DFT results

We ran rev-vdW-DF2 on subsurface fluorine occupying an interstitial position in Al-terminated Al3Ti(110) (F coverage of 1.4 atoms/nm², most favorable site at most 2.15 Å beneath the surface) and found that its ν_min(F) (lowest of 3 modes, fixed host) is 152 cm^-1, its middle of the three vibrational frequencies of F (host atoms fixed) is 163 cm^-1 and its F vibrational frequency (highest of three modes, frozen lattice) is 373 cm^-1.
We ran r2SCAN meta-GGA on a nearest-neighbor Y(Ca)–H(i) pair in cubic CaF2 (charge 0, C4v symmetry, local vibrational mode: the highest of 3, mainly a stretch of Y-H) and found that its fraction of the mode's kinetic energy localized on the defect's H atom is 0.97 and its angular deviation from ⟨100⟩ of the motion of the hydrogen atom in the defect is 2 deg.
When the reaction C2H5* → CH3CH* + H* on Ir(100) is calculated with r2SCAN+rVV10//rev-vdW-DF2 (remark: the same calculation in rev-vdW-DF2 missed its lab check), the transition-state energy relative to the adsorbed reactant is 0.05 eV.
When the point defect B(Se) in orthorhombic Sb2Se3 [Pnma] (4c Wyckoff site, 5 Sb neighbors, mean distance 3.00 Å) is calculated with DD-RSH-CAM, the B–Se nearest-neighbour bond length for charge +5 is 1.91 angstrom, the off-centre displacement of the B atom at charge +5 is 3.20 angstrom, the B–Se nearest-neighbour bond length for charge +3 is 2.03 angstrom, the off-centre displacement of the B atom at charge +3 is 2.52 angstrom, the B–Se nearest-neighbour bond length for charge +1 is 2.02 angstrom and the off-centre displacement of the B atom at charge +1 is 2.94 angstrom.
When polar orthorhombic Hf0.5Zr0.5O2 (space group Pca2_1) with 6.25% of the cations replaced by Al and 3.12% of the anions replaced by Cl (unstressed, one Hf15Zr15Al2O62Cl2 SQS, uniform polarization inversion, SA-type oxygen displacement across the cation planes, Pbcm structure on the path) is calculated with DFT-LDA (remark: the same calculation in r2SCAN+rVV10 missed its lab check; real films switch at far lower fields), the intrinsic coercive field from the maximum slope of the switching path, forward is 16.3 MV/cm and the intrinsic coercive field from the maximum slope of the switching path, backward is 16.3 MV/cm.
We ran rev-vdW-DF2 on the reaction CH3CH2OH* → CH3CHOH* + H* on Mo(110) precovered with 2.3 (EtCp) per nm² (1.75 nm² cell) (remark: not checked against measurements) and found that its ΔE of reaction with adsorbates at infinite separation is -0.57 eV.
When vacancy-mediated migration of Nb in ZrC [Fm-3m] (substitutional on the Zr site, paired with V_Zr) is calculated with r2SCAN meta-GGA (remark: not checked against measurements; a lower path may be missing; may be too low, as another hop didn't converge; activation energies built on it missed their lab check), the Em (3D) is 5.49 eV and the maximum saddle-point energy of the dopant-moving jumps, with the lowest dopant–vacancy pair as zero is 5.49 eV.
We ran transition-state theory on rev-vdW-DF2//r2SCAN+rVV10 on the reaction OMe* + H* → MeOH (ligand's removal by adsorbed hydrogen; following MeOH → OMe* + H*) on clean Al(111) (in-plane supercell area 1.10 nm²) (remark: not checked against measurements) and found that its base-10 logarithm of the barrier-crossing rate constant in s⁻¹ at 100 °C is -0.5, its base-10 logarithm of the barrier-crossing rate constant in s⁻¹ at 200 °C is 2.5, its base-10 logarithm of the barrier-crossing rate constant in s⁻¹ at 300 °C is 4.4 and its base-10 logarithm of the barrier-crossing rate constant in s⁻¹ at 400 °C is 5.8.